DFT results

1. near-interface V_O, monoclinic HfO2(001) on amorphous SiO2, 0.5 Å into the monoclinic HfO2 from interface 2, total charge 0, reaction: the O vacancy + H2 → 2 H on its cations: DFT-HSE06 (remark: one path at one site in one model; not checked against measurements) energy of the transition state relative to the neutral site alone and H2 in the gas 1.48 eV, energy of the final state relative to the neutral site alone and H2 in the gas -0.93 eV
2. near-interfacial V_O in an amorphous Hf0.5Zr0.5O2/SiO2 bilayer, both layers amorphous, 0.3 Å into the amorphous Hf0.5Zr0.5O2 from interface 1, total charge 0, reaction: the O vacancy + H2 → 2 H on its cations: RPBE (remark: one path at one site in one model; the H2 is bound to the site; not checked against measurements) energy of the transition state relative to the neutral site alone and H2 in the gas 1.01 eV, energy of the final state relative to the neutral site alone and H2 in the gas -0.09 eV
3. interface-adjacent O vacancy for o-Hf0.5Zr0.5O2(100) on a-Al2O3, 1.3 Å into the amorphous Al2O3 from interface 1, total charge 0, reaction: the O vacancy + H2 → 2 H on its cations: HISS (remark: one path at one site in one model; not checked against measurements) energy of the transition state relative to the neutral site alone and H2 in the gas 1.67 eV, energy of the final state relative to the neutral site alone and H2 in the gas -0.68 eV